DFT results

We ran PBEsol on Ba$_2$SnTiO$_6$ (#225) and found that its volume is 13 Å³ per atom. We ran PBEsol on CuAl2-type Ta$_2$Ni and found that its density of states within about 0.2 eV of the Fermi level is 0.983 states/eV per atom. When BaVSe$_3$ (#194) (AFM stacking of FM (0001) layers) is calculated with PBEsol, the density is 5.969 g/cm³ and the mean distance to the nearest neighbour is 2.684 Å. When Nd$_2$AlGaO$_6$ (#148) (ε$_{biax}$ = -1.5% in the (0001) plane) is calculated with revTPSS, the net magnetic moment is 0.6 μB per atom.